Simulation summary

Crystal  Space group  Theory  Result
FeRh4Zn2In  No. 123  r2SCAN meta-GGA  absorption of a small sphere in water (400 to 700 nm) 13 μm²/μm³; absorption of a small sphere in water (700 to 1350 nm) 5.0 μm²/μm³
Hf2Ru5B4  No. 55  r2SCAN meta-GGA  interband ε2 (3 eV) 23; interband ε2 (5 eV) 14
Ba2Pd2Zn  No. 71  r2SCAN meta-GGA  interband ε2 (3 eV) 8.9; interband ε2 (5 eV) 4.3
Cu2HgSnSe3S  Cm  HSE06 hybrid DFT  calculated least direct gap 0.41 eV; calculated band gap with spin-orbit coupling 0.36 eV; calculated least direct gap with spin-orbit coupling 0.36 eV
HfZrAl2  P4/mmm  r2SCAN meta-GGA  permittivity at 633 nm (ε1) 1.1; permittivity at 633 nm (ε2) 16
Sc6RuIr5  No. 65  r2SCAN meta-GGA  states at Fermi level with spin-orbit coupling 0.21 per eV per atom; cohesive energy with spin-orbit coupling 6.22 eV/atom
tetragonal Ruddlesden-Popper Sr3Hf2O7  -  r2SCAN + SOC  r2SCAN gap with the coupling 4.26 eV
C12H28Cd3N30O2  No. 5  r2SCAN+rVV10  bulk modulus 33 GPa
Y2NiRuO6  No. 14  r2SCAN+U  elastic constant (C44) 93.7 GPa; elastic constant (C55) 56.8 GPa; elastic constant (C66) 76.9 GPa; elastic constant (C15) -10.9 GPa; elastic constant (C25) 5.9 GPa; elastic constant (C35) -0.9 GPa
Sr2ScMoO6  No. 12  r2SCAN+U shifted to the HSE06 gap  refractive index at 589 nm (at 31° from a) 2.28; refractive index at 589 nm (at 28° from b) 2.30; refractive index at 589 nm (at 49° from c) 2.35
TiNb  No. 129  r2SCAN meta-GGA  formation energy 0.04 eV per atom
CsBiSnTe3  No. 11  r2SCAN+rVV10  distance to the next valence band 0.55 eV